Simulation summary

compound	space group	theory	remark	energy of mixing from B3P2As and B3P2Sb in the I-4m2 structure [meV/atom]
B6P4SbAs	C222	LDA (VWN)	doubtful: it includes the strain energy of another functional's geometry	7.623